Computed values

Calculations on a 180° domain wall on the (010) plane of Pca2_1 HfO$_2$ (no reversal of the tetragonal pattern, no shift of the polar layers, a strained 0% and b strained +1.5% in the plane normal to the polar axis) with r2SCAN+rVV10 (remark: not checked against measurements) yield a domain wall formation energy per unit area of 380.2 mJ/m², a coherent domain-wall motion barrier per step, with O kept in its cation tetrahedron of 81.5 mJ/m², a field needed for barrier-free propagation of the wall as a whole at T = 0 K (oxygen stays in the same cation tetrahedron) of 5.2 MV/cm, a polarisation change across the wall, with oxygen remaining in its cation tetrahedron of 103.8 μC cm⁻² and a dilatation normal to the domain wall of 8 pm.
Calculations on the 180° domain wall parallel to (21-30) in AgI (wurtzite, P6_3mc) (IDB* with kinks 2.5 u.c. apart, migration step = shift of the existing kinks, +3% biaxial strain ⊥ c) with GGA-PBEsol (remark: not checked against measurements; the functionals may have ended in unlike forms of the wall) yield a domain wall formation energy per unit area of 33.8 mJ/m².